{"compound": "NaHF2 (sodium bifluoride)", "space_group": "No. 58", "system": "neutral H vacancy, supercell size: 32 atoms", "method": "TASK", "cell spin magnetic moment [μB]": 0.999, "maximum site-projected spin moment [μB]": 0.470}
{"compound": "Al2 As1 Ga1 Sb2", "space_group": "No. 8", "method": "r²SCAN", "unit-cell parameter a [angstrom]": 14.07, "b [angstrom]": 4.246, "unit-cell parameter c [angstrom]": 5.994}
{"compound": "Ir6CoGa5", "space_group": "Immm", "system": "neutral Ga vacancy (site 3 of 3), 24-atom cell", "method": "HSE", "D(E) averaged from about 0.4 eV below to about 0.4 eV above E_F [states/eV per atom]": 0.197, "spin polarization near the Fermi level [%]": 11.76, "cell spin magnetic moment [μB]": 5.009, "maximum site-projected spin moment [μB]": 2.322}
{"compound": "(11-20) Cu3 Sn1 surface", "space_group": "No. 194", "system": "t_film = 11.0 Å", "method": "r²SCAN+SOC", "work function Φ [eV]": 4.62}
{"compound": "C4 Nb1 Ta1 Ti2", "space_group": "No. 47", "system": "neutral Ti vacancy, supercell size: 32 atoms", "method": "HSE", "D(E) averaged from about 0.4 eV below to about 0.4 eV above E_F [states/eV per atom]": 0.187}
{"compound": "(001) Co1 Cu2 surface", "space_group": "No. 10", "system": "t_film = 18.5 Å", "method": "HSE", "magnetization M [μ_B/atom]": 0.68}
{"compound": "Ta2Nb2Mn", "space_group": "I4/mmm", "system": "(001) surface, 8.1 Å film", "method": "GGA-PBEsol", "E_surf [J m-2]": 3.04}
{"compound": "HfTaB4", "space_group": "P6/mmm", "system": "Zr substituting for Hf, 1 in 4", "method": "r²SCAN", "unit-cell parameter a [angstrom]": 3.116, "unit-cell parameter c [angstrom]": 6.786, "mean distance between the dopant and its 12 nearest neighbours [angstrom]": 2.509, "volumetric strain based on volume per atom [%]": 0.485}
{"compound": "Br3 Cd1 Cl1 Na2", "space_group": "No. 38", "method": "LDA", "mixing enthalpy with respect to Cmmm Na2CdBr4 and Cmmm Na2CdCl4 [meV per atom]": 5.748}
{"compound": "Al3 Zn1", "space_group": "No. 12", "system": "Ga substitutional on Zn, 1 in every 9 substituted", "method": "HSE", "ΔE_sub [eV]": 0.01}
{"compound": "(110) In3 Zr5 surface", "space_group": "No. 69", "system": "t_film = 7.6 Å", "method": "HSE12", "theoretical E_g [eV]": 0.00}
{"compound": "Cd2 Pb6 Se1 Te7", "space_group": "No. 6", "method": "GGA-PBEsol", "theoretical largest energy gap near the Fermi level [eV]": 0.302, "theoretical E_gap (HOMO-LUMO) [eV]": 0.302}